Simulation summary

Within DFT (r2SCAN), Sr₃Mg₂CdZn₃Sb₆ (#62) is found to have a bulk modulus B_0 of 44 GPa.

Zr₃O₂(031) surface (#38) was studied in DFT (PBEsol), where its surface energy γ equals 1.7 J/m².

SrBeGe (#194) was studied in DFT (PBEsol), where its frequency shift per unit pressure of the highest Gamma-point phonon equals 10.43 cm⁻¹ per GPa, its Grüneisen parameter γ of the highest Γ-point mode equals 1.50, its pressure slope dν/dP of the highest-wavenumber Raman band equals 10.43 cm⁻¹ per GPa, its min. mode Gruneisen parameter at Γ (wavenumbers over 50 cm⁻¹) equals 0.59, its B (hydrostatic compression) equals 57 GPa and its ω_max(Γ) without LO-TO splitting equals 396 cm⁻¹.

Within DFT (r2SCAN), Cu3RuO6 (R-3) is found to have a magnetic moment of 0.1 μB/atom.

ScZr2B4C (R-3m) was studied in DFT (r2SCAN), where its cell volume per atom equals 11 Å³/atom.

Within HSE06, on the structure from r²SCAN+U, titanium sesquioxide (Ti₂O₃) (#61) is found to have an ε_∞ of 5.78. Experimentally, Ti2O3 (R-3c) has an electronic permittivity of 31.2 (in the basal plane, IR reflectance oscillator fit).

Within DFT (PBEsol), Li₂AuSn (#216) is found to have a modulus of rigidity (G) of 27 GPa and a Young's modulus of 72 GPa.

Within r²SCAN+rVV10, Rb3Li4Mg4H5F10 (Amm2) is found to have an E_form of -2.4 eV atom⁻¹.

La₆YS₈ (#225) was studied in anisotropic Eliashberg theory in r²SCAN, where its r2SCAN superconducting critical temperature from the anisotropic Eliashberg equations equals 0.0 K.

Within DFT (r2SCAN), VS3 (Pnnm) is found to have a modulus of rigidity (G) of 40 GPa and a Young's modulus of 95 GPa.

Nb3As2Te2 (R-3m) was studied in optB86b-vdW, where its cell volume per atom equals 21 Å³/atom.

Within DFT (r2SCAN), YNbB₄(041) surface (#55) is found to have a surface energy γ of 2.2 J/m².

ZrTiN2 (R-3m) was studied in r²SCAN+rVV10, where its E_p,mid/E_p,max of the three principal plasma energies equals 0.96, its flat-surface solar absorptance equals 20 %, its T_vis (daylight, 10 nm thick film) equals 67 %, its LSPR quality factor −ε′/ε″ (λ = 1550 nm) equals 4.64, its spectral reflectance at 1550 nm equals 96 % and its reflectance contrast between polarisations at 1550 nm equals 1 points.

Within the Boltzmann equation for a metal (r²SCAN, scaled by Ziman's formula, with PBEsol's spin-orbit correction), YSnGe (#63) (spin-orbit: if heavy) is found to have a ρ_ph(77 K) from Ziman's formula (r2SCAN, with any SOC correction) of 3.55 uOhm cm.

Within r²SCAN+DMFT at 600 K with a fixed double counting, Ru₂MnGe (#225) (double counting: fixed, bands: r2scan, kelvin: 600) is found to have a change in resistivity ρ on lowering the assumed scattering rate from Γ to Γ/10 of 7 %, a thermoelectric power factor S²σ of the paramagnetic phase at 600 K from DMFT of 1.3 μW/(cm K²) and a paramagnetic DMFT electronic thermal conductivity at 600 K of 8.8 W/(m·K).

ZrNb₁₃N (#129) was studied in DFT (r2SCAN), where its crystal density equals 8.39 g cm⁻³, its decomposition energy ΔE_d (compound minus competing phases) equals 10 meV/atom, its E_coh equals 6.52 eV atom⁻¹ and its N(E_F) equals 1.15 per eV per atom.